First-principles data

1. Zr2GaBi (Amm2), (010) surface, 5.9 Å film: PET-OMat-S (machine-learned potential) surface energy 1.28 J/m²
2. (11-20) AlInPSb surface (R3m, no. 160), 4.3 Å thick: DFT (r2SCAN) calculated smallest direct gap 2.099 eV